Computed values

Crystal  Space group  Theory  G [GPa]  Elastic modulus (E) [GPa]  expt.
KNaO6SiU  P42/m  r2SCAN meta-GGA  32  84  -
GdY7Si8O28  P1  r2SCAN meta-GGA  62  158  -
Gd6O(CO3)6(OH)4  P3  r2SCAN meta-GGA  41  108  -
I2NiO6  Pa-3  r²SCAN+U  9  25  -
Fe3Ga2Li3Se8  P-4  r2SCAN meta-GGA  18  48  -
La2Na2O10SiTi2  I4/mmm  r2SCAN meta-GGA  69  177  -
Ga5Sn4Ti15  Cmcm  r2SCAN meta-GGA  71  176  -
Ta2SnC  P63/mmc  r2SCAN meta-GGA  85  222  -
HfNi2Ta3  Fmm2  r2SCAN meta-GGA  59  163  -
OS3Si  I-4  r²SCAN+rVV10  13  31  -
In5IrY3  P-62m  r2SCAN meta-GGA  47  118  -
Bi24O41V2  P222  r2SCAN meta-GGA  28  73  -
Ag2BiCu4O8  C2/m  r2SCAN meta-GGA  30  82  -
CaFe4O7  P-3  r²SCAN+U  68  178  -
Ti4Ru3  R-3  r2SCAN meta-GGA  99  257  -
C6Ga2Zr9  C2/m  r2SCAN meta-GGA  78  192  -
sillenite-type Bi12O20Si  -  r2SCAN meta-GGA  31  80  shear modulus 33 GPa, Young's modulus 84 GPa
NaLiY14Si16  Pmm2  r2SCAN meta-GGA  57  136  -
perovskite CrO3Sc  -  r²SCAN+U  107  275  -
Ac4GaN5  Cmc21  r²SCAN+rVV10  44  114  -
Cl15Li31MnO8S  Cm  r2SCAN meta-GGA  28  70  -
As22MoSbSe24Te12  Pm  r²SCAN+rVV10  18  45  -
Al25N27Y2  Imm2  r2SCAN meta-GGA  105  267  -
Bi2OF4  C2/c  r²SCAN+rVV10  32  83  -
GeO6WZn  P312  r2SCAN meta-GGA  59  157  -
kurnakovite (MgB3O3(OH)5·5H2O)  -  r²SCAN+rVV10  21  54  -
Cu6LiO8  Pc  r2SCAN meta-GGA  24  64  -
Na2Sr4Be5Si5  R3m  r²SCAN+rVV10  37  86  -
Co2Sc2Sn  P4/mbm  r2SCAN meta-GGA  51  129  -
Cd2Hf3S8  P4332  r²SCAN+rVV10  18  48  -
OsSb2Se  P21/c  DFT (PBEsol)  65  162  -
Ba5SrFe4O12  Cmmm  r²SCAN+U  51  132  -